crystal & symmetry & method & result \\
\hline
HfTi2 & P6/mmm & r²SCAN & crystallographic density D$_x$ 7.91 g/cm³; formation energy with respect to competing phases -21 meV per atom; D(E$_F$) 0.57 per eV per atom \\
Th2SnPo & P-6m2 & r²SCAN & crystallographic density D$_x$ 9.39 g/cm³; formation energy with respect to competing phases 126 meV per atom; atomization energy per atom 5.01 eV per atom; D(E$_F$) 0.58 per eV per atom \\
Rh$_2$Sb & #225 & r²SCAN & crystallographic density D$_x$ 10.10 g/cm³; atomization energy per atom 4.85 eV per atom; D(E$_F$) 0.40 per eV per atom \\
Na$_5$AuBi$_2$ & #187 & r²SCAN+rVV10 & crystallographic density D$_x$ 5.50 g/cm³; formation energy with respect to competing phases 47 meV per atom; atomization energy per atom 2.23 eV per atom; D(E$_F$) 0.03 per eV per atom \\
Ca$_2$Ag & #62 & r²SCAN+rVV10 & crystallographic density D$_x$ 3.19 g/cm³; formation energy with respect to competing phases 31 meV per atom; atomization energy per atom 2.71 eV per atom; D(E$_F$) 0.68 per eV per atom \\
CeNiSn & #216 & r²SCAN & crystallographic density D$_x$ 7.88 g/cm³; atomization energy per atom 4.61 eV per atom \\
AlGeTe & R-3m & r²SCAN+D4 & crystallographic density D$_x$ 4.45 g/cm³; formation energy with respect to competing phases -36 meV per atom \\
Ca$_2$PbBr$_6$ & #162 & r²SCAN+rVV10 & crystallographic density D$_x$ 4.24 g/cm³; formation energy with respect to competing phases 23 meV per atom; atomization energy per atom 3.69 eV per atom \\